Calculated properties

## La2Co5B4 [Fmmm], Ru substituting for Co (site 1 of 3), 1 in 15
hybrid DFT (HSE06) results
substitutional energy: -1.46 eV

## Ti2ZnAl [P4/mmm], neutral Al-on-Zn antisite, 32-atom cell, from the pure elements
MACE-MPA-0 (machine-learned potential) results
energy of formation: -0.41 eV